First-principles data

## clean anatase TiO2(101) surface, S atom (bonded to 2 C, and to Ti of the surface) of intact adsorbed thiophene, areal coverage of 0.86 per square nanometer
HSE06 ΔSCF on r2SCAN+rVV10 geometries results
remark: its lab check passed, but had no case like this
S 2p3/2 core ionization energy (relative to the vacuum level of the surface with no adsorbate, calibrated using one experimental peak): 169.55 eV

## bare hexagonal La2O3(0001), S atom (in C2H5S; bonded to C, and to 3 La of the surface) of reacted EtSH (split into C2H5S (on La) and H (on O)), coverage 0.83 per nm²
r2SCAN ΔSCF on r2SCAN+rVV10 geometries results
remark: its lab check passed, but had no case like this; other products may be lower; a little less sure, as it converged slowly
S 2p3/2 core ionization energy (relative to the vacuum level of the surface with no adsorbate, calibrated using one experimental peak): 165.74 eV

## Si(111), with one H on each top Si atom, S atom (in SH; bonded to H, and to Si of the surface) of reacted atomic S (turned into SH (with H from the slab, on Si)), coverage 0.87 per nm²
HSE06 ΔSCF on r2SCAN+rVV10 geometries results
remark: its lab check passed, but had no case like this; other products may be lower
S 2p3/2 core ionization energy (relative to the vacuum level of the surface with no adsorbate, calibrated using one experimental peak): 167.22 eV

## clean wurtzite ZnO(10-10), S atom (bonded to H and C, and to Zn of the surface) of intact adsorbed EtSH, areal coverage of 0.75 per square nanometer
HSE06 ΔSCF on r2SCAN+rVV10 geometries results
remark: its lab check passed, but had no case like this; at best metastable, as a reacted form is lower
S 2p3/2 core ionization energy (relative to the vacuum level of the surface with no adsorbate, calibrated using one experimental peak): 169.64 eV

## bare monoclinic HfO2(-111), S atom (bonded to H and C, and to Hf of the surface; donating an H bond to O) of intact adsorbed MeSH, coverage 0.76 per nm²
HSE06 ΔSCF on r2SCAN+rVV10 geometries results
remark: its lab check passed, but had no case like this; at best metastable, as a reacted form is lower
S 2p3/2 core ionization energy (relative to the vacuum level of the surface with no adsorbate, calibrated using one experimental peak): 168.73 eV